{"formula": "Al₃As₃InP", "sg": "No. 38", "xc": "PW91", "formation energy [eV per atom]": -0.5}
{"formula": "proustite (silver thioarsenite)", "case": "antimony replacing arsenic, 1 in 4", "xc": "GGA-PBEsol", "substitution energy [eV]": -0.3}
{"formula": "bct indium(001) surface", "case": "8.6 Å film", "xc": "PBE+D3(BJ)", "remark": "doubtful", "density of states within about 0.2 eV of the Fermi level [states/eV per atom]": 0.577}
{"formula": "NiZr₂", "sg": "No. 140", "xc": "GGA-PBEsol", "density of states within about 0.2 eV of the Fermi level [states/eV per atom]": 1.027}
{"formula": "MgMnTe₂", "sg": "No. 115", "case": "gallium replacing magnesium, 1 in 8", "xc": "GGA-PBE", "lattice constant a [Å]": 4.525, "lattice constant c [Å]": 6.366, "mean distance from the doped site to its 4 nearest neighbours [Å]": 2.809, "change in volume per atom [%]": -0.215}
{"formula": "HfMoN₂(11-20) surface", "sg": "No. 187", "case": "6.0 Å film", "xc": "GGA-PBE", "remark": "doubtful: it includes the strain energy of another functional's geometry", "surface energy [J/m²]": 1.6}
{"formula": "GeSi₁₅", "sg": "No. 38", "case": "indium replacing silicon (site 4 of 8), 1 in 30", "xc": "r²SCAN", "remark": "doubtful: it includes the strain energy of another functional's geometry", "substitution energy [eV]": 1.3}
{"formula": "CoCu(11-20) surface", "sg": "No. 187", "case": "6.1 Å film", "xc": "GGA-PBEsol", "work function [eV]": 4.6}
{"formula": "BiSbSe₂Te", "sg": "No. 160", "case": "two-dimensional (2D) nanosheet, 3 layers", "xc": "r2SCAN+D3(BJ)", "calculated band gap [eV]": 0.7, "experiment": "bulk BiSbSe2Te (phase not stated): band gap 0.3 eV (single crystal, approximate, bulk gap of topological insulator)"}
{"formula": "MgZnSe2", "sg": "P3m1", "case": "(11-20) surface, 10.2 Å film", "xc": "GGA-PBEsol", "surface energy [J/m²]": 0.4}
{"formula": "half-Heusler hafnium nickel tin", "case": "antimony replacing tin, 1 in 8", "xc": "RPBE", "remark": "doubtful: it includes the strain energy of another functional's geometry", "substitution energy [eV]": 0.0}
{"formula": "AlSb₂Sc", "sg": "No. 160", "case": "magnesium replacing scandium, 1 in 7", "xc": "HSE", "remark": "doubtful", "net spin moment of the cell [μB]": 1}
{"formula": "B1 indium nitride(110) surface", "case": "6.6 Å film", "xc": "revPBE+D3(BJ)", "remark": "doubtful: it includes the strain energy of another functional's geometry", "surface energy [J/m²]": 2.0}
{"formula": "HfSiO4", "sg": "P-421m", "case": "(100) surface, 9.0 Å film", "xc": "GGA-PBEsol", "calculated smallest direct gap [eV]": 4.363}
{"formula": "CuNi", "case": "slab model of the (100) surface, about 8 Å thick ({111} on the underlying cubic axes), with Pd for the outermost Cu", "xc": "GGA-PBEsol", "mean distance to the nearest neighbour [Å]": 2.443, "height between the outermost atoms [Å]": 6.384, "distance from a replaced site to the nearest atom of the rest of the film [Å]": 2.486}
{"formula": "Ge₂InS₅Sb", "sg": "No. 156", "case": "two-dimensional (2D) nanosheet, 2 layers", "xc": "r2SCAN+SOC", "calculated band gap [eV]": 0.3}